DFT results

crystal	symmetry	case	theory	remark	surface energy per unit area [J m⁻²]
La7Al8ThO24	R32	(11-20) surface	DFT-r2SCAN	-	1.56
sodium mercury gallium selenide (NaHg₂GaSe₄)	I4̄	(102) face	DFT-r2SCAN	-	0.24
hafnium vanadium oxide (HfV₂O₇)	C2	(021) face	DFT-r2SCAN	perhaps lowered by a distortion	0.93
Ge₂Pb₃Se₆ (101̄4) surface	R3̄c	-	DFT-r2SCAN	-	0.17